Simulation summary

formula & symmetry & theory & result \\
\hline
ordered Sn0.5Ge0.5Se & Pmc2_1 & r2SCAN+rVV10 & electric field gradient Vzz at Sn -10.7 ×10²¹ V/m²; (Vxx − Vyy)/Vzz at the Sn site 0.37; electric field gradient Vzz at Ge -7.98 ×10²¹ V/m²; (Vxx − Vyy)/Vzz at the Ge site 0.20; magnitude of e²qQ/h at the Ge site 37.8 MHz; maximum germanium nuclear quadrupole resonance (NQR) frequency 6.28 MHz \\
intermetallic SrLaAgIn & F-43m & r2SCAN & reflectivity at 450 nm 50 %; reflectivity at 550 nm 65 %; reflectivity at 633 nm 56 %; reflectivity at 650 nm 56 % \\
ZrAu4 & Pnma & r2SCAN & NN Au–Au separation 2.82 Å; dNN(Zr–Au) 2.88 Å \\
Sc2FeRh5B2 (scandium iron rhodium boride) & P4/mbm & r2SCAN & ratio of absorption cross-section to particle volume for a small sphere suspended in water at wavelengths of 400 to 700 nm 11 μm²/μm³; ratio of absorption cross-section to particle volume for a small sphere suspended in water at wavelengths of 700 to 1350 nm 3.8 μm²/μm³ \\